Computed values

a W0.75Mo0.25S2/WSe2 van der Waals heterostructure was studied in r²SCAN+rVV10 with HSE06 band edges, where its CBO (top layer relative to the bottom layer) equals -0.401 eV. a PtSSe/HfNI van der Waals heterostructure was studied in r²SCAN+rVV10 with HSE06 band edges, where its CBO (top layer relative to the bottom layer) equals 0.025 eV. Within r²SCAN+rVV10 with HSE06 band edges, a PtTe2/PtSe2 van der Waals heterostructure is found to have a CBO (top layer relative to the bottom layer) of 0.027 eV. a WS2/WSeTe van der Waals heterostructure was studied in r²SCAN+rVV10 with HSE06 band edges, where its CBO (top layer relative to the bottom layer) equals -0.593 eV. Within r²SCAN+rVV10 with HSE06 band edges, a PtTeSe/WSSe van der Waals heterostructure is found to have a CBO (top layer relative to the bottom layer) of -1.120 eV. Within r²SCAN+rVV10 with HSE06 band edges, a Sb2Te3/GeI2 van der Waals heterostructure is found to have a CBO (top layer relative to the bottom layer) of -0.843 eV. Within r²SCAN+rVV10 with HSE06 band edges, PtSeS on MoTeS is found to have a CBO (top layer relative to the bottom layer) of 0.115 eV. a PtTeSe/WSi2N4 van der Waals heterostructure was studied in r²SCAN+rVV10 with HSE06 band edges, where its CBO (top layer relative to the bottom layer) equals -1.510 eV.